compound & symmetry & case & functional & distance between the Al-N neighbours that the load stretches most (at 0% tensile strain) [Å] & distance between the Al-N neighbours that the load stretches most (at 1% tensile strain) [Å] & distance between the Al-N neighbours that the load stretches most (at 2.5% tensile strain) [Å] & distance between the Al-N neighbours that the load stretches most (at 5% tensile strain) [Å] & distance between the Al-N neighbours that the load stretches most (at 7.5% tensile strain) [Å] & distance between the Al-N neighbours that the load stretches most (at 10% tensile strain) [Å] \\
\hline
AlN & P6_3mc & ordered alloy with B on 1 of 2 Al sites, wurtzite phase, neutral AlBN2 cell with P3m1 symmetry, B ordered in complete (0001) layers, under uniaxial tensile stress along [0001] & r2SCAN & 1.882 & 1.896 & 1.921 & 1.967 & 2.024 & 2.095 \\